* NiSeS (P21/c): GGA-PBEsol minimum interatomic distance 2.132 Å
* LiMg2Sn (Cm): LDA minimum interatomic distance 2.911 Å
* PtCu2Al2 (C2/m): GGA-PBE minimum interatomic distance 2.536 Å
* ZnMg₄O₅ (C2/m): GGA-PBEsol minimum interatomic distance 2.095 Å